Calculated properties

ordered MoSSe0.5Te0.5 [P3m1], neutral vacancy on the Te sublattice, 24-atom simulation cell, with respect to the elemental phases | PBE+D2 (remark: doubtful: it includes the strain energy of another functional's geometry) | defect formation energy: 1.5 eV
elemental ruthenium [Fm-3m], neutral Ru vacancy, 27-atom simulation cell, with respect to the elemental phases | PET-OMat-S (machine-learned potential) | defect formation energy: 2.5 eV